Simulation summary

Calculations on a capacitor at V = 0 (film: wurtzite Al0.75Y0.25N (0001), both electrodes: TaC (111) with Ta termination) (8-cation-layer film, minority cations ordered in zigzag chains, NaCl-type TaC electrodes strained to the film's lattice, monodomain, sharp interfaces) with PBEsol with a finer k-mesh on r2SCAN+rVV10 geometries (remark: the same calculation in r2SCAN+rVV10 missed its lab check; the electrode is strained by up to 6.2%; includes any change in the interface's bonding) yield a change in the electron barrier on polarization switching (pointing away from the electrode minus toward it) of -0.25 eV. Calculations on a capacitor at V = 0 (film: wurtzite Al0.67Sc0.33N (0001), both electrodes: TiN (111) with Ti termination) (8 cation planes thick, ordered alloy with zigzag chains of the rarer cation, rock-salt TiN strained to fit the film, single domain, with In in place of all the outermost cations at its top interface, at the top electrode) with RPBE on r2SCAN+rVV10 geometries (remark: the same calculation in r2SCAN+rVV10 missed its lab check; the electrode is strained by up to 5.6%; an interface reacted; includes any change in the interface's bonding) yield a change in the electron barrier on polarization switching (pointing away from the electrode minus toward it) of 0.71 eV. Calculations on a shorted metal-ferroelectric-metal structure of Pca2_1 Hf0.5Zr0.5O2(001) with Ti-terminated TiN(111) as top and bottom electrodes (8 cation planes thick, ordered alloy, rock-salt TiN strained to fit the film, abrupt single-domain model, polarization counted from cubic fluorite, with 1 O removed for each outermost cation at its top interface, at the bottom electrode) with RPBE on r2SCAN+rVV10 geometries (remark: the same calculation in r2SCAN+rVV10 missed its lab check; a band edge is near the Fermi level in r2SCAN+rVV10, so carriers may spill into the film; electrons in the film probably pin an interface's barrier; includes any change in the interface's bonding) yield a change in the electron barrier on polarization switching (pointing away from the electrode minus toward it) of 0.38 eV. Calculations on a shorted capacitor of (0001)-oriented wurtzite-type GaN with (001)-oriented, MoO2-terminated SrMoO3 electrodes (8-cation-plane slab, perovskite SrMoO3 (cubic phase) strained in plane to fit the ferroelectric, abrupt interfaces, no domain walls) with LDA on r2SCAN+rVV10 geometries (remark: the same calculation in r2SCAN+rVV10 missed its lab check; a band edge is near the Fermi level in r2SCAN+rVV10, so carriers may spill into the film; includes any change in the interface's bonding) yield a change in the electron barrier on polarization switching (pointing away from the electrode minus toward it) of 1.09 eV. Calculations on the W/o-Hf0.5Zr0.5O2/W stack in short circuit ((001)-oriented Pca2_1 film, (110)-oriented metal) (8 cation planes thick, ordered alloy, bcc W strained to fit the film, abrupt single-domain model, polarization counted from cubic fluorite, with Ti in place of all the outermost cations at its top interface, at the top electrode) with LDA on r2SCAN+rVV10 geometries (remark: the same calculation in r2SCAN+rVV10 missed its lab check; includes any change in the interface's bonding) yield a change in the electron barrier on polarization switching (pointing away from the electrode minus toward it) of -0.31 eV. Calculations on the Ru/o-Hf0.5Zr0.5O2/Ru stack in short circuit ((111)-oriented Pca2_1 film, (0001)-oriented metal) (6 cation planes thick, ordered alloy, hcp Ru strained to fit the film, abrupt single-domain model, polarization counted from cubic fluorite, with Ge in place of all the outermost cations at its top interface, at the bottom electrode) with LDA on r2SCAN+rVV10 geometries (remark: the same calculation in r2SCAN+rVV10 missed its lab check; includes any change in the interface's bonding) yield a change in the electron barrier on polarization switching (pointing away from the electrode minus toward it) of -0.19 eV. Calculations on a w-Al0.67Sc0.33N(0001) capacitor (Pd(001) electrodes, shorted, V = 0) (single-domain ordered-alloy slab with 8 cation planes, minority cations forming zigzag chains, fcc palladium strained to fit the slab, atomically abrupt interfaces) with r2SCAN+rVV10 (remark: this method missed its lab check; the electrode is strained by up to 6.7%; an electrode reconstructed; includes any change in the interface's bonding) yield a change in the electron barrier on polarization switching (pointing away from the electrode minus toward it) of 0.55 eV and an effective screening length of 0.024 Å. Calculations on a capacitor at V = 0 (film: wurtzite Al0.75Y0.25N (0001), both electrodes: ZrN (111) with N termination) (single-domain film 8 cation planes thick, less abundant cation ordered in zigzag chains, ZrN in the rock-salt structure strained to match the film) with PBEsol with a finer k-mesh on r2SCAN+rVV10 geometries (remark: the same calculation in r2SCAN+rVV10 missed its lab check; an electrode reconstructed; an interface reacted; includes any change in the interface's bonding) yield a change in the electron barrier on polarization switching (pointing away from the electrode minus toward it) of 0.75 eV.